Simulation summary

When the gas-phase ion-pair formation e⁻ + AlMe2(CH2tBu) → AlMe(CH2tBu)⁺ + CH3⁻ + e⁻ is calculated with ωB97M-V//ωB97X-D3(BJ) (remark: not checked against measurements), the thermochemical onset at 0 K is 9.15 eV. We ran ωB97M-V//ωB97X-D3(BJ) on the gas-phase dissociative ionization e⁻ + BCl(NMe2)2 → B(NMe2)2 + Cl⁺ + 2 e⁻ (remark: not checked against measurements) and found that its thermochemical onset at 0 K is 18.31 eV. When the gas-phase dissociative electron attachment e⁻ + SiMeBr → SiMe + Br⁻ is calculated with CCSD(T)//ωB97X-D3(BJ) (remark: not checked against measurements), the thermochemical onset at 0 K is 0.54 eV. When the gas-phase dissociative electron attachment e⁻ + RuCp(SiH3)(CO)2 → Ru(SiH3)(CO)2 + Cp⁻ is calculated with r2SCAN-D4//ωB97X-D3(BJ) (remark: not checked against measurements), the thermochemical onset at 0 K is 2.81 eV. We ran CCSD(T)//ωB97X-D3(BJ) on the gas-phase ion-pair formation e⁻ + Si(nBu)Cl2 → SiCl2⁻ + nBu⁺ (rearranged) + e⁻ (remark: not checked against measurements) and found that its thermochemical onset at 0 K is 7.89 eV. When the gas-phase dissociative ionization e⁻ + CuCl(CNMe) → CuCl + CNMe⁺ + 2 e⁻ (CNMe: methyl isocyanide) is calculated with CCSD(T)//ωB97X-D3(BJ) (remark: not checked against measurements), the thermochemical onset at 0 K is 13.70 eV. When the gas-phase electron-impact dissociative ionization CF₃CH₂CH₃ + e⁻ → CF₃CH₂⁺ (rearranged) + CH₃ + 2e⁻ (parent molecule: 1,1,1-trifluoropropane) is calculated with CCSD(T)//ωB97X-D3(BJ), the thermochemical onset at 0 K is 13.00 eV. When dissociative electron attachment to gas-phase PtO(OH)₂ yielding Pt(OH)₂⁻ + O is calculated with CCSD(T)//ωB97X-D3(BJ) (remark: not checked against measurements; some of this molecule's thresholds have a large triples correction), the thermochemical onset at 0 K is 0.62 eV. When the gas-phase ion-pair formation e⁻ + SeMe(NCO) → Se(NCO)⁻ + CH3⁺ + e⁻ is calculated with r2SCAN-D4//ωB97X-D3(BJ) (remark: not checked against measurements), the thermochemical onset at 0 K is 10.11 eV. When the gas-phase dissociative ionization e⁻ + HiPr-amd → CH3CHNHC(CH3)NCH(CH3)2⁺ + CH3 + 2 e⁻ (parent molecule: N,N'-diisopropylacetamidine) is calculated with r2SCAN-D4//ωB97X-D3(BJ), the thermochemical onset at 0 K is 8.75 eV. When the gas-phase ion-pair formation e⁻ + GaMe3(C2H4) → GaMe3⁻ + C2H4⁺ + e⁻ is calculated with PBE0-D3(BJ)//ωB97X-D3(BJ) (remark: not checked against measurements), the thermochemical onset at 0 K is 10.56 eV. When the gas-phase dissociative ionization e⁻ + Mo(CF3)F5 → Mo(CF3)F4⁺ (rearranged) + F + 2 e⁻ is calculated with ωB97M-V//ωB97X-D3(BJ) (remark: not checked against measurements), the thermochemical onset at 0 K is 12.39 eV.